## Y4N2Te3 (010) (C2/m), 4.0 Å thin film
GGA-PBEsol results
ionization energy: 5.40 eV

## ordered RhZn2Ge0.5Si0.5 (11-20) (P-6m2), 4.1 Å thin film
optB88-vdW results
vacuum work function: 4.79 eV

## Mg2CuInSe4 (Cm), Hf substituting for In, 1 in 6
r²SCAN results
remark: doubtful
substitutional energy: -0.47 eV

## CsNaSb (I4/mmm)
r²SCAN results
unit-cell edge length a: 5.526 Å
unit-cell parameter c: 16.58 Å